The (100) surface of Sr4Bi2O in I4/mmm (5.1 Å film) was studied in DFT-PBEsol, where its calculated band gap equals 1.05 eV.

Within WC, the (1 0 0) epsilon-dititanium nitride surface (7.4 Å thick layer) is found to have a calculated band gap of 0.00 eV.